DFT results

1. Al8 As4 P3 Sb1 (No. 6): HSE06 calculated band gap 1.32 eV
2. YCuAs (P-6m2): r2SCAN density of states within about 0.2 eV of the Fermi level 0.436 states/eV per atom, mean Fermi velocity 4.779 10⁵ m/s, Drude plasma energy (mean over directions) 3.880 eV, Drude plasma energy (in the basal plane) 3.964 eV, Drude plasma energy (along c) 3.708 eV, resistivity times mean free path, ρλ (mean over directions) 16.60 10⁻¹⁶ Ω m²